DFT results

* PbGe2SSe2 (space group Imm2), at 4 gigapascals: LAK cell volume per atom 24.8 Å3/atom
* CuInO (space group Cmme), at 2.5 gigapascals: r2SCAN meta-GGA lattice parameter a 5.894 Å, lattice parameter b 8.635 Å, length of lattice vector c 3.855 Å, calculated density 6.581 g/cm³, mean nearest-neighbor separation 1.991 Å